Simulation summary

Within HSE06 on r2SCAN geometries, a Ga atom (bonded to 5 O at 1.89 to 2.07 Å) in amorphous InGaZnO4 (defect-free, quenched sample 1) (remark: such values missed their lab check; a learned potential made the glass) is found to have a gallium-71 quadrupolar coupling C_Q of -21.6 MHz.

A substitutional N impurity at the O site (N_O) in α-quartz O₂Si (Δμ_i = 0 for all elements, relative to the elemental phases) was studied in r2SCAN with HSE06 band edges (remark: not checked against measurements), where its E_form (E_F at midgap) equals 5.17 eV and its defect charge state q (E_F at midgap) equals -1 e.